Computed values

tetragonal Al$_{3}$Ru$_{2}$ (space group I4/mmm), orientation-averaged, single crystal, diffuse surface scattering (p = 0); r²SCAN + SOC + a Boltzmann size-effect model (remark: not checked against measurements; its bulk resistivity comes from a calculation that missed its lab check); ρ(295 K) of a square wire, w = h = 5 nm: 55.4 μΩ·cm; ρ(295 K) of a square wire, w = h = 10 nm: 34.0 μΩ·cm; ρ(295 K) of a square wire, w = h = 20 nm: 23.0 μΩ·cm; ρ(295 K) of a square wire, w = h = 50 nm: 16.3 μΩ·cm
CaCu5-type YCu5 (space group P6/mmm), averaged over orientations, single crystal with fully diffuse surfaces; r²SCAN + a Boltzmann size-effect model (remark: not checked against measurements; its bulk resistivity comes from a calculation that missed its lab check); ρ(295 K) of a square wire, w = h = 5 nm: 32.3 μΩ·cm; ρ(295 K) of a square wire, w = h = 10 nm: 20.8 μΩ·cm; ρ(295 K) of a square wire, w = h = 20 nm: 15.0 μΩ·cm; ρ(295 K) of a square wire, w = h = 50 nm: 11.7 μΩ·cm
L12 Cu$_{3}$Pd, (001) single crystal, transport along [100], fully diffuse surface scattering (p = 0); r²SCAN + a Boltzmann size-effect model (remark: not checked against measurements; its bulk resistivity comes from a calculation that missed its lab check); ρ(295 K) of a square wire, w = h = 5 nm: 19.0 μΩ·cm; ρ(295 K) of a square wire, w = h = 10 nm: 10.8 μΩ·cm; ρ(295 K) of a square wire, w = h = 20 nm: 6.66 μΩ·cm
tetragonal Cu$_{2}$SrSi$_{2}$ (space group I4/mmm), (001) single crystal, transport along [100], fully diffuse surface scattering (p = 0); r²SCAN + a Boltzmann size-effect model (remark: not checked against measurements; its bulk resistivity comes from a calculation that missed its lab check); ρ(295 K) of a square wire, w = h = 5 nm: 42.5 μΩ·cm; ρ(295 K) of a square wire, w = h = 10 nm: 26.6 μΩ·cm; ρ(295 K) of a square wire, w = h = 20 nm: 18.6 μΩ·cm
B2 GaRu (space group Pm$\bar{3}$m), (110) single crystal, transport along [001], fully diffuse surface scattering (p = 0); r²SCAN + a Boltzmann size-effect model (remark: not checked against measurements; its bulk resistivity comes from a calculation that missed its lab check); ρ(295 K) of a square wire, w = h = 5 nm: 19.7 μΩ·cm; ρ(295 K) of a square wire, w = h = 10 nm: 14.9 μΩ·cm; ρ(295 K) of a square wire, w = h = 20 nm: 12.5 μΩ·cm
tetragonal BeTa$_{2}$ (space group I4/mcm), (110) single crystal, in-plane transport perpendicular to [001], fully diffuse surface scattering (p = 0); r²SCAN + a Boltzmann size-effect model (remark: not checked against measurements; its bulk resistivity comes from a calculation that missed its lab check); ρ(295 K) of a square wire, w = h = 5 nm: 66.0 μΩ·cm; ρ(295 K) of a square wire, w = h = 10 nm: 50.6 μΩ·cm; ρ(295 K) of a square wire, w = h = 20 nm: 43.0 μΩ·cm
LiPtGa2 (space group Fm-3m), (110) top surface, current along [1-10], single crystal with fully diffuse surfaces; r²SCAN + a Boltzmann size-effect model (remark: not checked against measurements; its bulk resistivity comes from a calculation that missed its lab check); ρ(295 K) of a square wire, w = h = 5 nm: 33.9 μΩ·cm; ρ(295 K) of a square wire, w = h = 10 nm: 21.7 μΩ·cm; ρ(295 K) of a square wire, w = h = 20 nm: 15.8 μΩ·cm
NiAs-type CuSn (space group P63/mmc), averaged over orientations, single crystal with fully diffuse surfaces; r²SCAN + SOC + a Boltzmann size-effect model (remark: not checked against measurements; its bulk resistivity comes from a calculation that missed its lab check); ρ(295 K) of a square wire, w = h = 5 nm: 24.4 μΩ·cm; ρ(295 K) of a square wire, w = h = 10 nm: 15.2 μΩ·cm; ρ(295 K) of a square wire, w = h = 20 nm: 10.5 μΩ·cm; ρ(295 K) of a square wire, w = h = 50 nm: 7.73 μΩ·cm
cubic AlTiAu$_{2}$ (space group Fm$\bar{3}$m), (111) single crystal, transport along [10$\bar{1}$], fully diffuse surface scattering (p = 0); RPBE + a Boltzmann size-effect model (remark: not checked against measurements; its bulk resistivity comes from a calculation that missed its lab check; the lattice has imaginary phonons at 295 K in one or more functionals); ρ(295 K) of a square wire, w = h = 5 nm: 78.5 μΩ·cm; ρ(295 K) of a square wire, w = h = 10 nm: 64.1 μΩ·cm; ρ(295 K) of a square wire, w = h = 20 nm: 57.5 μΩ·cm
cubic Pb (space group Fm$\bar{3}$m), orientation-averaged, single crystal, diffuse surface scattering (p = 0); PBEsol + a Boltzmann size-effect model (remark: not checked against measurements; the lattice has imaginary phonons at 295 K in one or more functionals); ρ(295 K) of a square wire, w = h = 5 nm: 26.5 μΩ·cm; ρ(295 K) of a square wire, w = h = 10 nm: 18.6 μΩ·cm; ρ(295 K) of a square wire, w = h = 20 nm: 14.6 μΩ·cm; ρ(295 K) of a square wire, w = h = 50 nm: 12.4 μΩ·cm
CaCu5-type Cu$_{5}$La, (0001) single crystal, in-plane transport perpendicular to [11$\bar{2}$0], fully diffuse surface scattering (p = 0); r²SCAN + a Boltzmann size-effect model (remark: not checked against measurements; its bulk resistivity comes from a calculation that missed its lab check; the phonons aren't converged); ρ(295 K) of a square wire, w = h = 5 nm: 60.8 μΩ·cm; ρ(295 K) of a square wire, w = h = 10 nm: 47.0 μΩ·cm; ρ(295 K) of a square wire, w = h = 20 nm: 40.0 μΩ·cm
tetragonal Ru$_{2}$MgSc$_{3}$ (space group P4/mmm), orientation-averaged, single crystal, diffuse surface scattering (p = 0); r²SCAN + SOC + a Boltzmann size-effect model (remark: not checked against measurements; its bulk resistivity comes from a calculation that missed its lab check); ρ(295 K) of a square wire, w = h = 5 nm: 39.1 μΩ·cm; ρ(295 K) of a square wire, w = h = 10 nm: 25.5 μΩ·cm; ρ(295 K) of a square wire, w = h = 20 nm: 18.6 μΩ·cm; ρ(295 K) of a square wire, w = h = 50 nm: 14.6 μΩ·cm
CrB-type CaSi (space group Cmcm), orientation-averaged, single crystal, diffuse surface scattering (p = 0); r²SCAN + a Boltzmann size-effect model (remark: not checked against measurements; its bulk resistivity comes from a calculation that missed its lab check); ρ(295 K) of a square wire, w = h = 5 nm: 120 μΩ·cm; ρ(295 K) of a square wire, w = h = 10 nm: 81.2 μΩ·cm; ρ(295 K) of a square wire, w = h = 20 nm: 61.3 μΩ·cm; ρ(295 K) of a square wire, w = h = 50 nm: 49.7 μΩ·cm
tetragonal WSi2 (space group I4/mmm), averaged over orientations, single crystal with fully diffuse surfaces; PBEsol + a Boltzmann size-effect model (remark: not checked against measurements; its bulk resistivity comes from a calculation that missed its lab check); ρ(295 K) of a square wire, w = h = 5 nm: 108 μΩ·cm; ρ(295 K) of a square wire, w = h = 10 nm: 59.9 μΩ·cm; ρ(295 K) of a square wire, w = h = 20 nm: 35.5 μΩ·cm; ρ(295 K) of a square wire, w = h = 50 nm: 20.6 μΩ·cm
V3B2 (space group P4/mbm), (110) top surface, current along [001], single crystal with fully diffuse surfaces; r²SCAN + a Boltzmann size-effect model (remark: not checked against measurements; its bulk resistivity comes from a calculation that missed its lab check); ρ(295 K) of a square wire, w = h = 5 nm: 27.0 μΩ·cm; ρ(295 K) of a square wire, w = h = 10 nm: 17.1 μΩ·cm; ρ(295 K) of a square wire, w = h = 20 nm: 11.9 μΩ·cm
tetragonal Ni$_{2}$ZrSi$_{2}$ (space group I4/mmm), (111) single crystal, transport along [1$\bar{1}$0], fully diffuse surface scattering (p = 0); r²SCAN + a Boltzmann size-effect model (remark: not checked against measurements; its bulk resistivity comes from a calculation that missed its lab check); ρ(295 K) of a square wire, w = h = 5 nm: 35.2 μΩ·cm; ρ(295 K) of a square wire, w = h = 10 nm: 26.1 μΩ·cm; ρ(295 K) of a square wire, w = h = 20 nm: 21.0 μΩ·cm
NaCl-type ZrP, orientation-averaged, single crystal, diffuse surface scattering (p = 0); r²SCAN + a Boltzmann size-effect model (remark: not checked against measurements; its bulk resistivity comes from a calculation that missed its lab check); ρ(295 K) of a square wire, w = h = 5 nm: 46.5 μΩ·cm; ρ(295 K) of a square wire, w = h = 10 nm: 36.5 μΩ·cm; ρ(295 K) of a square wire, w = h = 20 nm: 31.9 μΩ·cm; ρ(295 K) of a square wire, w = h = 50 nm: 29.3 μΩ·cm
tetragonal Cu$_{2}$As (space group P4/nmm), orientation-averaged, single crystal, diffuse surface scattering (p = 0); RPBE + a Boltzmann size-effect model (remark: not checked against measurements; its bulk resistivity comes from a calculation that missed its lab check); ρ(295 K) of a square wire, w = h = 5 nm: 38.2 μΩ·cm; ρ(295 K) of a square wire, w = h = 10 nm: 27.5 μΩ·cm; ρ(295 K) of a square wire, w = h = 20 nm: 22.2 μΩ·cm; ρ(295 K) of a square wire, w = h = 50 nm: 19.2 μΩ·cm
CrB-type VB, (101) single crystal, in-plane transport perpendicular to [10$\bar{1}$], fully diffuse surface scattering (p = 0); r²SCAN + a Boltzmann size-effect model (remark: not checked against measurements; its bulk resistivity comes from a calculation that missed its lab check); ρ(295 K) of a square wire, w = h = 5 nm: 29.7 μΩ·cm; ρ(295 K) of a square wire, w = h = 10 nm: 19.2 μΩ·cm; ρ(295 K) of a square wire, w = h = 20 nm: 13.8 μΩ·cm
γ′-AlCu$_{3}$, (111)-oriented top face, current direction [10$\bar{1}$], single-crystalline, specularity p = 0, a axis shorter than b; r²SCAN + a Boltzmann size-effect model (remark: not checked against measurements; its bulk resistivity comes from a calculation that missed its lab check); ρ(295 K) of a square wire, w = h = 5 nm: 19.7 μΩ·cm; ρ(295 K) of a square wire, w = h = 10 nm: 11.9 μΩ·cm; ρ(295 K) of a square wire, w = h = 20 nm: 8.03 μΩ·cm
Pt2Al3 (space group P-3m1), (10-10) top surface, current in that plane and perpendicular to [-12-10], single crystal with fully diffuse surfaces; r²SCAN + a Boltzmann size-effect model (remark: not checked against measurements; its bulk resistivity comes from a calculation that missed its lab check); ρ(295 K) of a square wire, w = h = 5 nm: 52.1 μΩ·cm; ρ(295 K) of a square wire, w = h = 10 nm: 32.7 μΩ·cm; ρ(295 K) of a square wire, w = h = 20 nm: 21.7 μΩ·cm
L12 Rh$_{3}$Zr, (110) single crystal, in-plane transport perpendicular to [001], fully diffuse surface scattering (p = 0); r²SCAN + a Boltzmann size-effect model (remark: not checked against measurements; its bulk resistivity comes from a calculation that missed its lab check); ρ(295 K) of a square wire, w = h = 5 nm: 27.3 μΩ·cm; ρ(295 K) of a square wire, w = h = 10 nm: 19.4 μΩ·cm; ρ(295 K) of a square wire, w = h = 20 nm: 15.4 μΩ·cm
hexagonal AlPdLu (space group P$\bar{6}$2m), (10$\bar{1}$1) single crystal, in-plane transport perpendicular to [$\bar{1}$2$\bar{1}$0], fully diffuse surface scattering (p = 0); PBEsol + a Boltzmann size-effect model (remark: not checked against measurements; its bulk resistivity comes from a calculation that missed its lab check; the lattice has imaginary phonons at 295 K in one or more functionals); ρ(295 K) of a square wire, w = h = 5 nm: 68.0 μΩ·cm; ρ(295 K) of a square wire, w = h = 10 nm: 49.3 μΩ·cm; ρ(295 K) of a square wire, w = h = 20 nm: 40.4 μΩ·cm
Pt2Mo-type Ni$_{2}$V (space group Immm), (010) single crystal, in-plane transport perpendicular to [100], fully diffuse surface scattering (p = 0); r²SCAN + a Boltzmann size-effect model (remark: not checked against measurements; its bulk resistivity comes from a calculation that missed its lab check); ρ(295 K) of a square wire, w = h = 5 nm: 104 μΩ·cm; ρ(295 K) of a square wire, w = h = 10 nm: 72.8 μΩ·cm; ρ(295 K) of a square wire, w = h = 20 nm: 57.3 μΩ·cm
hexagonal AlTa$_{3}$C$_{2}$ (space group P6$_{3}$/mmc), (11$\bar{2}$0) single crystal, in-plane transport perpendicular to [1$\bar{1}$00], fully diffuse surface scattering (p = 0); r²SCAN + a Boltzmann size-effect model (remark: not checked against measurements; its bulk resistivity comes from a calculation that missed its lab check); ρ(295 K) of a square wire, w = h = 5 nm: 218 μΩ·cm; ρ(295 K) of a square wire, w = h = 10 nm: 128 μΩ·cm; ρ(295 K) of a square wire, w = h = 20 nm: 81.5 μΩ·cm
PtPb (space group P63/mmc), (10-11) top surface, current along [-12-10], single crystal with fully diffuse surfaces; r²SCAN + a Boltzmann size-effect model (remark: not checked against measurements; its bulk resistivity comes from a calculation that missed its lab check); ρ(295 K) of a square wire, w = h = 5 nm: 31.2 μΩ·cm; ρ(295 K) of a square wire, w = h = 10 nm: 22.2 μΩ·cm; ρ(295 K) of a square wire, w = h = 20 nm: 17.7 μΩ·cm
CsCl-type ZnRh, (110) single crystal, transport along [001], fully diffuse surface scattering (p = 0); r²SCAN + a Boltzmann size-effect model (remark: not checked against measurements; its bulk resistivity comes from a calculation that missed its lab check); ρ(295 K) of a square wire, w = h = 5 nm: 20.9 μΩ·cm; ρ(295 K) of a square wire, w = h = 10 nm: 12.8 μΩ·cm; ρ(295 K) of a square wire, w = h = 20 nm: 8.62 μΩ·cm
AlTi$_{3}$C$_{2}$ MAX phase, (10$\bar{1}$0) single crystal, in-plane transport perpendicular to [$\bar{1}$2$\bar{1}$0], fully diffuse surface scattering (p = 0); r²SCAN + a Boltzmann size-effect model (remark: not checked against measurements; its bulk resistivity comes from a calculation that missed its lab check); ρ(295 K) of a square wire, w = h = 5 nm: 228 μΩ·cm; ρ(295 K) of a square wire, w = h = 10 nm: 147 μΩ·cm; ρ(295 K) of a square wire, w = h = 20 nm: 106 μΩ·cm
NaTl-type ZnLi, (001) single crystal, in-plane transport perpendicular to [110], fully diffuse surface scattering (p = 0); r²SCAN + a Boltzmann size-effect model (remark: not checked against measurements; its bulk resistivity comes from a calculation that missed its lab check); ρ(295 K) of a square wire, w = h = 5 nm: 24.6 μΩ·cm; ρ(295 K) of a square wire, w = h = 10 nm: 15.7 μΩ·cm; ρ(295 K) of a square wire, w = h = 20 nm: 11.2 μΩ·cm
orthorhombic V$_{3}$B$_{4}$ (space group Immm), orientation-averaged, single crystal, diffuse surface scattering (p = 0); PBEsol + a Boltzmann size-effect model (remark: not checked against measurements; its bulk resistivity comes from a calculation that missed its lab check); ρ(295 K) of a square wire, w = h = 5 nm: 26.7 μΩ·cm; ρ(295 K) of a square wire, w = h = 10 nm: 17.8 μΩ·cm; ρ(295 K) of a square wire, w = h = 20 nm: 13.2 μΩ·cm; ρ(295 K) of a square wire, w = h = 50 nm: 10.6 μΩ·cm
cubic AlScAu$_{2}$ (space group Fm$\bar{3}$m), orientation-averaged, single crystal, diffuse surface scattering (p = 0); r²SCAN + a Boltzmann size-effect model (remark: not checked against measurements; its bulk resistivity comes from a calculation that missed its lab check; the phonons aren't converged; the lattice has imaginary phonons at 295 K in one or more functionals); ρ(295 K) of a square wire, w = h = 5 nm: 63.6 μΩ·cm; ρ(295 K) of a square wire, w = h = 10 nm: 52.5 μΩ·cm; ρ(295 K) of a square wire, w = h = 20 nm: 47.2 μΩ·cm; ρ(295 K) of a square wire, w = h = 50 nm: 44.3 μΩ·cm
cubic ZrAl$_{3}$, (110) single crystal, transport along [001], fully diffuse surface scattering (p = 0); r²SCAN + a Boltzmann size-effect model (remark: not checked against measurements; its bulk resistivity comes from a calculation that missed its lab check); ρ(295 K) of a square wire, w = h = 5 nm: 29.2 μΩ·cm; ρ(295 K) of a square wire, w = h = 10 nm: 19.5 μΩ·cm; ρ(295 K) of a square wire, w = h = 20 nm: 14.5 μΩ·cm